We ran r2SCAN+rVV10 on H/Rh(111) with 24.1 H atoms nm⁻² adsorbed on the originally clean surface (simulation cell with a 0.75 nm² cross-section parallel to the surface) (remark: a rebuilt layer, which a real surface needn't reach; from a provisional projection; r2SCAN+rVV10's magnetism here may be an artefact) and found that its mean ICOHP of the intact back bonds to Rh before the modification (surface Rh bonded to 3 H of the added atoms) is -1.26 eV and its mean ICOHP of the intact back bonds to Rh after the modification (surface Rh bonded to 3 H of the added atoms) is -1.07 eV.